DFT results

Ca₂ScTaO₆ [P2₁/m, monoclinic]; r2SCAN; pressure coefficient of the band gap dE_g/dP: -1.1 meV/GPa; computed volume deformation potential of the band gap a_V: 0.18 eV; computed logarithmic volume derivative of the minimum direct bandgap: 0.04 eV; bulk modulus B: 166 GPa
BaCaSi [P4/nmm, tetragonal]; r2SCAN; pressure coefficient of the band gap dE_g/dP: -74.1 meV/GPa; computed volume deformation potential of the band gap a_V: 2.37 eV; computed logarithmic volume derivative of the minimum direct bandgap: 2.37 eV; bulk modulus B: 32.0 GPa
Tl₂MnF₆ [Fm3̄m, cubic]; r2SCAN+U; pressure coefficient of the band gap dE_g/dP: -200 meV/GPa; computed volume deformation potential of the band gap a_V: 4.86 eV; computed logarithmic volume derivative of the minimum direct bandgap: 4.82 eV; logarithmic volume derivative of the magnetic moment: 0.04; bulk modulus B: 24.4 GPa
Ge₇Si₉ [Pm, monoclinic]; r2SCAN; pressure coefficient of the band gap dE_g/dP: -19.4 meV/GPa; computed volume deformation potential of the band gap a_V: 1.67 eV; computed logarithmic volume derivative of the minimum direct bandgap: 1.52 eV; bulk modulus B: 86.1 GPa
CaHf₂TeO₈ [Cmmm, orthorhombic]; r2SCAN; pressure coefficient of the band gap dE_g/dP: 46.0 meV/GPa; computed volume deformation potential of the band gap a_V: -8.60 eV; computed logarithmic volume derivative of the minimum direct bandgap: -8.50 eV; bulk modulus B: 187 GPa
BaSrCaWO₆ [Cm, monoclinic]; r2SCAN; pressure coefficient of the band gap dE_g/dP: 14.4 meV/GPa; computed volume deformation potential of the band gap a_V: -1.78 eV; computed logarithmic volume derivative of the minimum direct bandgap: -1.78 eV; bulk modulus B: 124 GPa
Lu2Cu(SO4)2(TeO3)2 [P-1]; r2SCAN; pressure coefficient of the band gap dE_g/dP: -17.4 meV/GPa; computed volume deformation potential of the band gap a_V: 0.81 eV; computed logarithmic volume derivative of the minimum direct bandgap: 0.82 eV; logarithmic volume derivative of the magnetic moment: -0.09; bulk modulus B: 46.4 GPa
Sr3Ca2(PO4)3F [P1]; r2SCAN; pressure coefficient of the band gap dE_g/dP: 64.7 meV/GPa; computed volume deformation potential of the band gap a_V: -5.43 eV; computed logarithmic volume derivative of the minimum direct bandgap: -5.43 eV; bulk modulus B: 83.9 GPa